With WC, we obtain for TaNbSb2 (Pc) (remark: doubtful: it includes the strain energy of another functional's geometry) an enthalpy of formation of 0.0 eV/atom.